PET-OMat-S (machine-learned potential) predicts that Cs3Rb2AuBi2 (space group R-3m, rhombohedral) has a cell volume per atom of 47.4 A^3/atom.
DFT-r2SCAN predicts that Ba3Al2O6 (space group I4/mmm) has a cell volume per atom of 14.8 A^3/atom.
r2SCAN+rVV10 gives Hf2Sn2PtSe10 (space group Cm) a cell volume per atom of 25.2 A^3/atom.
DFT-r2SCAN predicts that SrIn2SnO6 (space group R-3) has a cell volume per atom of 15.6 A^3/atom.